Calculated properties

Calculations on a sheet of VSe2H (R3m) (1 layer) with vdW-DF3-opt1 yield an ionization energy of 6.06 eV.
Calculations on the PdCs₂Sb₂(010) surface (No. 63) (22.6 Å film) with r2SCAN yield an ionization energy of 2.37 eV.
With HISS, we obtain for a sheet of CaTlTeI (remark: doubtful) an ionization energy of 6.69 eV.
Calculations on the (100) surface of AgCl (P42/mnm) (3.5 Å film) with PBEsol yield an ionization energy of 5.55 eV. In the lab, AgCl (Fm-3m) shows an ionisation energy of 6 eV (photoemission threshold).
Calculations on the (110) surface of BeO (F-43m) (5.4 Å film) with r2SCAN yield an ionization energy of 7.52 eV.
Calculations on the (100) surface of Cd2ZnTe3 (C2) (6.7 Å film) with r2SCAN yield an ionization energy of 5.52 eV.
With HSE12, we obtain for the CrKCs₂Br₆(110) surface (No. 225) (7.9 Å film) an ionization energy of 6.77 eV.
Calculations on the TlLi₂Cl₃(010) surface (No. 71) (5.1 Å film) with r2SCAN+SOC yield an ionization energy of 7.17 eV.